Calculated properties

We ran r2SCAN+rVV10 on the band of the N-C stretch of CH3 bonded to N (mixed with the N-C stretch of CH2 bonded to C and N; C-C stretch of CH3 bonded to C; the 2nd highest in wavenumber of 3 such; 2 modes per cell) at the reacting site after the step O-H* + Hf(NEtMe)4 → O-Hf(NEtMe)3* + HNEtMe on OH-terminated amorphous SiO2 (4.1 OH nm⁻²) (cell area 1.5 nm²) (remark: such values missed their lab check in r2SCAN+rVV10; one small patch, and a learned potential made the glass; the product may have lower forms) and found that its intensity-weighted mean harmonic frequency is 1126 cm-1.